Calculated properties

Crystal  Symmetry  Case  Theory  Result
Ti₂CoZn (110) surface  P4/mmm, No. 123  6.3 Å thick  PBEsol+DMFT  largest long-lived d-shell local moment in the paramagnetic state 0.670 μ_B; maximum short-time (τ = 0) d-shell moment 1.725 μ_B; quasiparticle mass enhancement 1.488
Fe₂AlGe  Fm3̄m, No. 225  -  PBEsol+DMFT  largest long-lived d-shell local moment in the paramagnetic state 0.244 μ_B; maximum short-time (τ = 0) d-shell moment 1.635 μ_B
Fe3Ir  Fm-3m  neutral Fe vacancy (next to 8 Fe), 32-atom cell  PBEsol+DMFT  largest long-lived d-shell local moment in the paramagnetic state 2.504 μ_B; maximum short-time (τ = 0) d-shell moment 2.766 μ_B
L12 ZrRh₃  -  Na replacing Zr (NaZr), sublattice concentration 1/8  PBEsol+DMFT  largest long-lived d-shell local moment in the paramagnetic state 0.098 μ_B; maximum short-time (τ = 0) d-shell moment 1.250 μ_B
Mo4S3SeTe4  P3m1  -  PBEsol+DMFT  largest long-lived d-shell local moment in the paramagnetic state 0.095 μ_B; maximum short-time (τ = 0) d-shell moment 1.771 μ_B
Ru7Rh5  P3m1  Fe substituting for Rh (site 4 of 5), 20% Fe  PBEsol+DMFT  largest long-lived d-shell local moment in the paramagnetic state 1.855 μ_B; maximum short-time (τ = 0) d-shell moment 2.502 μ_B
SrRuCoO₆  P312, No. 149  -  PBEsol+DMFT  largest long-lived d-shell local moment in the paramagnetic state 0.849 μ_B; maximum short-time (τ = 0) d-shell moment 1.835 μ_B
CrSnO₂  R3̄m, No. 166  neutral missing Sn atom (VSn), supercell size: 28 atoms  PBEsol+DMFT  largest long-lived d-shell local moment in the paramagnetic state 2.945 μ_B; maximum short-time (τ = 0) d-shell moment 3.084 μ_B
FePd₆Au₅ (010) surface  Cmmm, No. 65  6.0 Å thick  PBEsol+DMFT  largest long-lived d-shell local moment in the paramagnetic state 3.159 μ_B; maximum short-time (τ = 0) d-shell moment 3.243 μ_B
BaPdI₄O₁₂  P1, No. 1  Sn replacing I (SnI) (site 3 of 4), Sn doping level: 25%  PBEsol+DMFT  largest long-lived d-shell local moment in the paramagnetic state 0.942 μ_B; maximum short-time (τ = 0) d-shell moment 1.263 μ_B
Ir₆NiGa₅  -  (001) surface slab, thickness ≈ 13 Å, indexed as {110} in the underlying cubic cell  PBEsol+DMFT  largest long-lived d-shell local moment in the paramagnetic state 0.332 μ_B; maximum short-time (τ = 0) d-shell moment 1.077 μ_B; quasiparticle mass enhancement 1.255
NbWCrN₃  Cm, No. 8  neutral missing W atom (VW), supercell size: 24 atoms  PBEsol+DMFT  largest long-lived d-shell local moment in the paramagnetic state 2.208 μ_B; maximum short-time (τ = 0) d-shell moment 2.728 μ_B